Simulation summary

a-InGaZnO4 at a low density of 4.75 g/cm³, O atom (neighbours Ga at 1.79 Å (which has 4 O), In at 2.09 Å (5 O), In at 2.21 Å (4 O); 2.82 Å from the defect) at an O vacancy (charge 0; the missing O was bonded to 1 In, 1 Ga and 1 Zn; nearest metals In at 1.5 Å, Zn at 1.7 Å, Ga at 2.7 Å, Zn at 2.9 Å and Zn at 3.5 Å); HSE06 on r2SCAN geometries (remark: such values missed their lab check; a learned potential made the glass; includes a lasting rearrangement of the glass); ¹⁷O QCC (C_Q) 4.78 MHz; electric field gradient asymmetry parameter 0.55